Computed values

According to r2SCAN, TmCoGe2 (Cmcm, #63) has an absorptive part of the interband relative permittivity at 0.5 eV of 41, an absorptive part of the interband relative permittivity at 0.75 eV of 28, an absorptive part of the interband relative permittivity at 1 eV of 19, an absorptive part of the interband relative permittivity at 1.25 eV of 16, an absorptive part of the interband relative permittivity at 1.5 eV of 16 and an absorptive part of the interband relative permittivity at 2 eV of 11.

At the r²SCAN+rVV10 level, Cu2GaSnTe4 (I-42m) shows a Cu 3d PDOS per atom integrated over occupied states of 9.8, an occupied Cu 3d band center relative to the Fermi level of -2.74 eV, a Ga 4s PDOS per atom integrated over occupied states of 1.2, an occupied Ga 4s band center relative to the Fermi level of -7.85 eV, a Ga 4p PDOS per atom integrated over occupied states of 1.9 and a Sn 5s PDOS per atom integrated over occupied states of 1.7.